DFT results

r²SCAN run on HfNi2Pd in P4/mmm finished: average Bader charge of Hf = 1.70 e, average Bader charge of Ni = -0.43 e, average Bader charge of Pd = -0.83 e
r2SCAN+rVV10 run on InYSrBr6 in P-31c, No. 163 finished: average Bader charge of Sr = 1.59 e, average Bader charge of Y = 2.09 e, average Bader charge of In = 0.78 e, average Bader charge of Br = -0.74 e
r²SCAN run on Ca3SiO4Br2 in P-1 finished: average Bader charge of Ca = 1.61 e, average Bader charge of Si = 3.29 e, average Bader charge of O = -1.63 e, average Bader charge of Br = -0.81 e
r2SCAN+U run on NaMoSiO5 in C2/c finished: average Bader charge of Na = 0.90 e, average Bader charge of Mo = 2.77 e, average Bader charge of Si = 3.32 e, average Bader charge of O = -1.40 e
r²SCAN run on CrCu3S4 in I-42m, No. 121 finished: average Bader charge of Cu = 0.62 e, average Bader charge of Cr = 1.35 e, average Bader charge of S = -0.80 e
r2SCAN+rVV10 run on C8H6F3NO in P-1, No. 2 finished: average Bader charge of C = 0.41 e, average Bader charge of H = 0.22 e, average Bader charge of O = -1.26 e, average Bader charge of N = -1.34 e, average Bader charge of F = -0.68 e
r2SCAN+rVV10 run on NaSbTeS in R3m, No. 160 finished: average Bader charge of Na = 0.85 e, average Bader charge of Sb = 0.97 e, average Bader charge of Te = -0.71 e, average Bader charge of S = -1.11 e
r²SCAN run on PdTi2C in P6_3/mmc, No. 194 finished: average Bader charge of Ti = 1.55 e, average Bader charge of Pd = -1.09 e, average Bader charge of C = -2.00 e
r2SCAN+rVV10 run on CuTl2GeBr5 in Cmc2_1, No. 36 finished: average Bader charge of Tl = 0.69 e, average Bader charge of Cu = 0.52 e, average Bader charge of Ge = 1.01 e, average Bader charge of Br = -0.58 e
r²SCAN run on Mo6VNb in Amm2, No. 38 finished: average Bader charge of Nb = 0.63 e, average Bader charge of V = 0.73 e, average Bader charge of Mo = -0.23 e
r2SCAN+U+rVV10 run on VCdTlCl6 in C2/c, No. 15 finished: average Bader charge of Tl = 0.80 e, average Bader charge of Cd = 1.23 e, average Bader charge of V = 1.79 e, average Bader charge of Cl = -0.64 e
r²SCAN run on AlNiCa in Pbcm, No. 57 finished: average Bader charge of Ca = 1.28 e, average Bader charge of Ni = -2.17 e, average Bader charge of Al = 0.88 e
r²SCAN run on Ga6AgMg5 in Immm, No. 71 finished: average Bader charge of Mg = 1.53 e, average Bader charge of Ag = -0.67 e, average Bader charge of Ga = -1.17 e
r²SCAN run on UCoAs2 in P4/nmm finished: average Bader charge of U = 1.59 e, average Bader charge of Co = -0.03 e, average Bader charge of As = -0.78 e
r²SCAN run on Ce9YO20 in P-1 finished: average Bader charge of Ce = 2.40 e, average Bader charge of Y = 2.28 e, average Bader charge of O = -1.19 e
r²SCAN run on Zn8Ag2Ir in Immm, No. 71 finished: average Bader charge of Ir = -1.13 e, average Bader charge of Ag = -0.46 e, average Bader charge of Zn = 0.26 e
r²SCAN run on GaNi9Mn2 in P4/mmm, No. 123 finished: average Bader charge of Mn = 0.69 e, average Bader charge of Ni = -0.20 e, average Bader charge of Ga = 0.43 e
r²SCAN run on Ba3Pt2Au in Cmmm finished: average Bader charge of Ba = 1.24 e, average Bader charge of Pt = -1.36 e, average Bader charge of Au = -1.01 e
r²SCAN run on SnPt4Sr2Sb3 in P-4m2, No. 115 finished: average Bader charge of Sr = 1.45 e, average Bader charge of Pt = -1.10 e, average Bader charge of Sn = 0.55 e, average Bader charge of Sb = 0.32 e
r²SCAN run on NaSr3Be3(BO3)3F4 in R3m finished: average Bader charge of Na = 0.90 e, average Bader charge of Sr = 1.71 e, average Bader charge of Be = 1.76 e, average Bader charge of B = 2.41 e, average Bader charge of O = -1.67 e, average Bader charge of F = -0.88 e
r²SCAN run on InZn2Au2Ca in P-3m1, No. 164 finished: average Bader charge of Ca = 1.45 e, average Bader charge of Au = -1.15 e, average Bader charge of Zn = 0.18 e, average Bader charge of In = 0.50 e
r²SCAN run on Cu3Ni4Fe in I4/mmm, No. 139 finished: average Bader charge of Fe = 0.51 e, average Bader charge of Ni = -0.12 e, average Bader charge of Cu = -0.01 e
r²SCAN run on MnAgS2 in Cm, No. 8 finished: average Bader charge of Ag = 0.44 e, average Bader charge of Mn = 1.34 e, average Bader charge of S = -0.89 e
r²SCAN run on Ag2Rh2La3Si4 in Immm, No. 71 finished: average Bader charge of La = 1.54 e, average Bader charge of Rh = -0.96 e, average Bader charge of Ag = -0.79 e, average Bader charge of Si = -0.28 e
r²SCAN run on Li3Al3P3O14H2F in P1, No. 1 finished: average Bader charge of Li = 0.91 e, average Bader charge of Al = 2.62 e, average Bader charge of H = 0.61 e, average Bader charge of P = 3.90 e, average Bader charge of O = -1.62 e, average Bader charge of F = -0.91 e
r²SCAN run on Ga7AgLa2 in P-4m2, No. 115 finished: average Bader charge of La = 1.48 e, average Bader charge of Ag = -0.60 e, average Bader charge of Ga = -0.34 e
r²SCAN run on LaNiPdSn2 in P4/nmm finished: average Bader charge of La = 1.55 e, average Bader charge of Ni = -0.67 e, average Bader charge of Pd = -0.78 e, average Bader charge of Sn = -0.05 e
r²SCAN run on PaCa2Li3S6 in C2/m, No. 12 finished: average Bader charge of Li = 0.91 e, average Bader charge of Ca = 1.51 e, average Bader charge of Pa = 2.35 e, average Bader charge of S = -1.35 e
r2SCAN+rVV10 run on In2BiLiCl6 in P2_1/c, No. 14 finished: average Bader charge of Li = 0.92 e, average Bader charge of Bi = 1.76 e, average Bader charge of In = 0.82 e, average Bader charge of Cl = -0.72 e
r²SCAN run on PbRb3F6 in P2_1/c, No. 14 finished: average Bader charge of Rb = 0.91 e, average Bader charge of Pb = 1.96 e, average Bader charge of F = -0.78 e
r²SCAN run on magnesium selenite in Pnma, No. 62 finished: average Bader charge of Mg = 1.77 e, average Bader charge of Se = 2.07 e, average Bader charge of O = -1.28 e
r²SCAN run on rubidium tetrafluoroaluminate in P4/mmm, No. 123 finished: average Bader charge of Rb = 0.92 e, average Bader charge of Al = 2.65 e, average Bader charge of F = -0.89 e